First-principles data

| crystal | space group | system | functional | heat of formation [eV/atom] |
|---|---|---|---|---|
| Pt3Ta | No. 11 | - | r2SCAN+rVV10 | -0.77 |
| MgK2H4 | No. 139 | - | r2SCAN+rVV10 | -0.38 |
| ZnCs3I5 | No. 140 | - | r2SCAN+rVV10 | -1.46 |
| FeCu3S8 | No. 148 | - | r2SCAN | -0.26 |
| PtIrB | No. 70 | - | r2SCAN | -0.29 |
| NaNbO4H2 | No. 7 | - | r2SCAN | -2.04 |
| Ga2NiMg6 | No. 189 | ISPIN = 1 | r2SCAN | -0.14 |
| Sn2AgY | No. 123 | - | r2SCAN | -0.43 |